First-principles data

Crystal; Space group; Case; Functional; Remark; Result
Sr₂GeN₂; Cmce; structure optimized with r2SCAN, axes chosen so that c > b > a; r²SCAN+SOC + Boltzmann transport with a constant mean free path; "not checked against measurements; its Fermi surface is small, so slight doping could change this greatly"; "orbital MR (B ⊥ I, Bλ = 100 T nm, three-axis average) 10 %; orbital MR (B ⊥ I, Bλ = 1000 T nm, three-axis average) 220 %; relative resistivity change from orbital motion in a longitudinal magnetic field, averaged over three axes at Bℓ = 100 T nm 5.9 %; relative resistivity change from orbital motion in a longitudinal magnetic field, averaged over three axes at Bℓ = 1000 T nm 41 %"
CCHCHCHCCHCH₂CO* dissociation into CH₂CHCCHCHCHC* and CO* on Rh(111); -; -; harmonic transition-state theory on r²SCAN+rVV10//rev-vdW-DF2; "the same calculation in rev-vdW-DF2 missed its lab check on barriers; the slab's lower magnetic state isn't used"; "log10(k1/s⁻¹), forward step, T = 200 °C 5.5; log10(k1/s⁻¹), forward step, T = 300 °C 6.9; log10(k1/s⁻¹), forward step, T = 400 °C 7.9; log10 of the backward rate constant in site⁻¹ s⁻¹ at 300 °C and unit coverages -2.3"
amorphous In₂O₃; -; In atom (bonded to 6 O at 2.04 to 2.41 Å), melt-quench model no. 1, without defects; r²SCAN with semicore states; "such values missed their lab check, which had only other elements; a learned potential made the glass"; ¹¹⁵In NMR quadrupolar coupling parameter C_Q -290 MHz
OH-terminated amorphous Al₂O₃ (7.2 OH nm⁻²); -; "reaction O-H* + WF6 → O-WF5* + HF at a full inhibitor layer of aniline (bound by aniline + OH* → C6H6N* + H2O; 4.5 per nm²), less one molecule per cell,, 1.11 nm² supercell, gas pressure 10 Pa"; transition-state theory on optB88-vdW//r²SCAN+rVV10; "not checked against measurements; from a constrained structure, not a true saddle; one patch of a glass that a learned potential made; other bonds change too; the slab has a lower form; the true top may be higher; with estimated vibrations"; "log10 of net reaction events per site per second at 250 °C, disregarding competing reactions -10.1; log10 of net reaction events per site per second at 400 °C, disregarding competing reactions -8.0; log10 of net reaction events per site per second at 550 °C, disregarding competing reactions -6.6"
dissociation of adsorbed Si₂H₆ into SiH₃SiH₂* and H* on Si-terminated t-MoSi₂(112) (tetragonal); -; -; RPBE//rev-vdW-DF2; the reactant is unbound in this method, so this means little; reaction barrier measured from the adsorbed reactant 0.47 eV
a-GaZnO (Ga:Zn = 1:5); -; "Zn atom (neighbours O at 1.92, 1.97, 2.05 and 2.08 Å; nearest metal Zn at 2.87 Å; 4.37 Å from the defect) at an O vacancy (charge +1; the missing O was bonded to 4 Zn; nearest metals Zn at 2.0 Å, Zn at 2.0 Å, Zn at 2.1 Å, Zn at 2.2 Å and Zn at 2.8 Å)"; HSE06 on r²SCAN geometries; "not checked against measurements; a learned potential made the glass; it may ionize in a larger cell; the isotropic part lacks core polarization; this form is never the stable one in HSE06"; "isotropic ⁶⁷Zn hyperfine coupling constant 24.0 MHz; principal ⁶⁷Zn HFCC (smallest in magnitude) 23.6 MHz; ⁶⁷Zn hyperfine principal value (intermediate in magnitude) 23.7 MHz; ⁶⁷Zn hyperfine tensor eigenvalue of greatest magnitude 24.9 MHz"
Si dangling bond with one Ge, one O and one Si neighbour near the interface of HfO₂/SiO₂ on (001)-oriented Si₀.₇₅Ge₀.₂₅ strained to Si; -; 0.6 Å into the Si0.75Ge0.25 from interface 1, the upper (001) face of Si0.75Ge0.25 against SiO2, total charge 0, reaction: Si• + H2S → Si-SH + H; HSE06 + transition-state theory with a kT/h prefactor; "one path at one site in one model; the released atom ends up bonded, not free; an end point may not be fully relaxed; more than one step, with one saddle converged; not checked against measurements"; "log10 of the zero-point-energy-corrected forward reaction frequency in Hz (s⁻¹) at 125 °C 8.3; log10 of the zero-point-energy-corrected forward reaction frequency in Hz (s⁻¹) at 400 °C 10.4"
O absorbed interstitially just beneath the NiSi(111) surface with Ni/Si termination; -; axes b < a < c, the most weakly bound atom of an adsorbed layer of 10.4 O atoms/nm² (8 per cell), with the others left on the surface, most stable site up to 2.15 Å deep; BEEF-vdW on rescaled rev-vdW-DF2 geometries; "the same calculation in rev-vdW-DF2 missed its lab check on pure metals; the layer reconstructs the surface, and other reconstructions may be lower; metastable, as a structure with another adatom moved lies lower"; E_rel with respect to O_ads 0.58 eV
intermediate state in Sc-N bond cleavage by HF(aq) in ScN modeled as the cluster Sc(OH)₂(H₂O)-NHSc(OH)₂(H₂O); -; "3 further explicit waters, etchant at 1 mol/L, a path on which the metal first binds the new group; at this point: with the bond whole and a new group other than water on the metal"; ωB97M-V/SMD//B3LYP-D4; -; "WBI(Sc–N_leaving) 0.48; intrinsic atomic orbital partial charge on the central scandium atom 1.40 e; IAO atomic charge on the departing N atom -1.01 e; Sc-F Wiberg bond order (new bond) 0.65"
InTaSe₂; P6̄m2; r2SCAN-optimized geometry; LAK + Boltzmann transport with a constant mean free path; "the same calculation in r2SCAN missed its lab check; the lattice has imaginary phonons at 295 K in one or more functionals"; "nH(295 K) from the magnitude of the mean Hall coefficient 1.16 ×10²² cm⁻³; Hall mobility per nanometre of carrier mean free path (T = 295 K) 2.45 cm2/V·s"
a-GaZnO (Ga:Zn = 1:1); -; "O atom (bonded to 2 Ga and 1 Zn; 3.73 Å from the defect) at an O vacancy holding one H (charge -1; as H on metal; the missing O was bonded to 2 Ga and 1 Zn; nearest metals Ga at 1.9 Å, Zn at 1.9 Å, Ga at 2.4 Å, Zn at 3.2 Å and Ga at 3.3 Å)"; r2SCAN; "such values missed their lab check; a learned potential made the glass; metals trap two of the electrons, and in HSE06 such forms are almost never as stable as charge +1"; "C_Q (e²qQ/h) of ¹⁷O 5.73 MHz; ηQ 0.36"
indium-doped P6₃mc ZnO with 1.39% substitution on the zinc sublattice (5.9×10²⁰ dopant atoms/cm³); -; periodic charge-neutral doping, pristine r2SCAN lattice constants, SOC not included; LAK on r²SCAN geometries; not checked against measurements; scattering potential of the dopant for conduction electrons (product of cell volume and r.m.s. matrix element, wave vector change 0.40 Å⁻¹, 0.54 eV from the band edge) 150 eV Å³
amorphous SiO2 with 4.1 OH per nm²; -; "reaction Mo(CO)6 → Mo(CO)5* + CO at a full inhibitor layer of bis(dimethylamino)dimethylsilane (bound by SiMe2(NMe2)2 + H* → SiC4H12N* + C2H7N; 2.1 per nm²), 1.45 nm² cell"; r²SCAN+rVV10; "one patch of a glass that a learned potential made; the slab has a lower form"; "Bader charge on the reacting O atom in the transition state -1.46 e; Bader charge on the reacting Mo atom in the transition state 1.43 e; Bader charge on the reacting C atom in the transition state 1.14 e"
L12 ZrPt₃; -; r2SCAN-optimized geometry; r²SCAN+SOC; -; mean Fermi velocity vF 6.62 ×10⁵ m/s
Ni3Al; Pm-3m; interstitial H, under 1 bar of H2, if no compound forms; r²SCAN+rVV10 on rescaled r²SCAN geometries; "not checked against measurements; run without spin, though r2SCAN would give the crystal moments; beyond the dilute limit, so only a formal value"; "log10 of the equilibrium concentration of dissolved H in atoms per host atom at 100 °C 3.1; log10 of the equilibrium concentration of dissolved H in atoms per host atom at 400 °C 0.0; log10 of the equilibrium concentration of dissolved H in atoms per host atom at 800 °C -1.5"
CH₃N/Ru(101̄5) adsorption system; -; -; optB88-vdW//rev-vdW-DF2; the same calculation in rev-vdW-DF2 missed its lab check; E_f [CH₄(g)/NH₃(g)/H₂(g) reference] -0.01 eV